First-principles data

We ran AM05+U on cubic KRbSeZn [F-43m] (on the lattice of RbKZnTe) and found that its shear modulus (VRH average) is 3.57 GPa, its Young's modulus E in the Hill approximation is 9.30 GPa, its C11 is 16.36 GPa, its C12 is 3.69 GPa and its C44 is 2.38 GPa. When MnNi6Zn [P-6m2] (-3.6% uniaxial strain along [1-100]) is calculated with DFT (PBEsol), the average volume per atom is 10.7 Å³ per atom. We ran rev-vdW-DF2 on monoclinic MoPtS4 [C2/m] and found that its bulk modulus K is 54 GPa. When monoclinic N2TiV [C2/m] (+0.75% uniaxial strain along [001]) is calculated with DFT (r2SCAN), the average volume per atom is 9.2 Å³ per atom. When trigonal Hf2Pt2S3Se5 [P3m1] (-1% uniaxial strain along [1-100]) is calculated with r2SCAN+D3(BJ), the strain energy Es is 0.990 meV per atom and the uniaxial stress σ (positive in tension) is -1.363 GPa. When Cd3PtGa3Ge2 [P-62m] (at 6 GPa) is calculated with DFT (PBEsol), the average volume per atom is 17.5 Å³ per atom. When orthorhombic BInIr2 [Cmcm] (-1% uniaxial strain along [010]) is calculated with DFT (PBEsol), the calculated band gap Eg is 0.00 eV. We ran DFT-LDA on Pb2CaNSb [P4/mmm] and found that its average volume per atom is 23.1 Å³ per atom. We ran OFR2 on tetragonal Ge2Ni2PdRh [P4mm] and found that its near-Fermi-level density of states (DOS, window half-width ≈ 0.2 eV) is 0.401 states/eV per atom. We ran hybrid DFT (HSE06) on monoclinic AsGeLa4Te2 [P2/m] and found that its bulk modulus K is 61 GPa. When B2 MnPd (+1.2% biaxial strain in the (001) plane) is calculated with DFT (r2SCAN) (remark: not the ground state), the magnetic moment is 2.27 μ_B/atom. We ran hybrid DFT (HSE06) on tetragonal In4La3Y [P4/mmm] and found that its near-Fermi-level density of states (DOS, window half-width ≈ 0.2 eV) is 0.292 states/eV per atom. We ran WC on triclinic ClHgI3In2Pb [P-1] (P1 order with 47% unlike pairs) and found that its hole effective mass (harmonic mean over directions) is 0.363 mₑ. We ran DFT (PBEsol) on Cu2CoI4 [Fmm2] (remark: doubtful: two programs disagree under PBEsol) and found that its median optical transition energy E_med is 1.636 eV. We ran hybrid DFT (HSE06) on orthorhombic AlB3N3P [Amm2] and found that its near-Fermi-level density of states (DOS, window half-width ≈ 0.2 eV) is 0.101 states/eV per atom. When triclinic C14H8Fe2N6O4S4 [P-1] (at 4 GPa) is calculated with r2SCAN+D3(BJ), the maximum atom-resolved spin moment is 1.916 μ_B.